DFT results

formula & space group & theory & remark & result \\
\hline
E-phase TiNiSi & - & PBE & - & N(E) within ~0.4 eV of E$_F$ 0.562 states/eV per atom \\
Cd$_2$Hg$_2$S$_3$Se & P3m1 & Stillinger-Weber (force field) & without LO-TO splitting & maximum zone-center phonon frequency (no LO-TO splitting) 372 cm⁻¹ \\